DFT results

We ran ωB97M-V//ωB97X-D3(BJ) on gaseous ReI (name: rhenium monoiodide) and found that its Re 6s character of the excess-electron orbital in the relaxed anion is 74 %, its Re 5d character of the excess-electron orbital in the relaxed anion is 17 %, its I 5p character of the excess-electron orbital in the relaxed anion is 5 %, its contribution from outside the free atoms' occupied shells to the extra electron's orbital in the optimised anion is 4 % and its r_rms of the extra electron's orbital in the relaxed anion is 2.1 angstrom.
We ran ωB97M-V//ωB97X-D3(BJ) on gaseous ReS2 (name: rhenium disulfide) and found that its Re 6s character of the excess-electron orbital in the relaxed anion is 45 %, its Re 5d character of the excess-electron orbital in the relaxed anion is 45 %, its S 3p character of the excess-electron orbital in the relaxed anion is 8 % and its r_rms of the extra electron's orbital in the relaxed anion is 1.7 angstrom.